Compound & Case & Theory & Remark & Bond length d(Cu-H) [Å] & Smallest bond length d(Cu–Cu) [Å] & Maximum bond distance r$_{max}$(Cu–Cu) [Å] & Cu–Si bond length to the adsorbate [Å] \\
\hline
bare Cu(111) slab & surface Cu atom (bonded to H and 9 Cu, and to Si of the adsorbate; 0.1 Å above the adsorbate-free surface's top heavy atom; one of 2 alike) beside intact adsorbed SiH3(NiPr2), coverage 1.14 per nm² & r²SCAN+rVV10 & at best metastable, as a reacted form is lower & 1.62 & 2.51 & 2.58 & 2.37 \\